Simulation summary

Q: What does HSE03 give for the (11-20) surface of InGaAl3P5 (R3m) (5.9 Å film)?
A: The ionization potential is 5.88 eV.